| Formula | Case | Theory | Remark | Energy of the transition state with respect to the separated reactants [eV] | Energy barrier with respect to the adsorbed state [eV] | Transition-state destabilization by the inhibitor (positive if raised), inhibited minus uninhibited surface at their respective best sites [eV] |
|---|---|---|---|---|---|---|
| a-SiO2 slab with 4.1 surface OH per nm² | reaction O-H* + RuCpEt(CO)2 → O-Ru(C5H5)(CO)2* + C2H6 (RuCpEt(CO)2 = dicarbonyl(cyclopentadienyl)(ethyl)ruthenium) at a full inhibitor layer of (dimethylamino)trimethylsilane (bound by SiMe3(NMe2) + H* → SiC3H9* + C2H7N; 2.8 per nm²), slab cell with a surface area of 1.45 nm² | HSE06-D3(BJ)//r²SCAN+rVV10 | not checked against measurements; from a constrained structure, not a true saddle; one patch of a glass that a learned potential made; the slab has a lower form | 3.44 | 4.06 | 3.38 |